{"compound": "CoCp adsorbed on Co/Si-terminated CoSi(100)", "method": "rev-vdW-DF2", "d_min(Co–Si), adsorbate Co to surface Si [angstrom]": 2.21, "shortest adsorbate-surface Co-Co bond length [angstrom]": 2.60, "longest Co–C bond in the adsorbed species [angstrom]": 2.10, "longest C-C bond length in the adsorbate [angstrom]": 1.44}
{"compound": "CoCl adsorbed on Si-terminated CoSi2(111)", "method": "rev-vdW-DF2", "d_min(Co–Si), adsorbate Co to surface Si [angstrom]": 2.24, "shortest adsorbate-surface Co-Co bond length [angstrom]": 2.50, "d_min(Cl–Si), adsorbate Cl to surface Si [angstrom]": 2.27, "intramolecular Co–Cl bond length of the adsorbed species [angstrom]": 2.30}